First-principles data

We ran HSE06+D3(BJ) on C4Te6 (P21/c) and found that its electron effective mass is 0.65 m₀.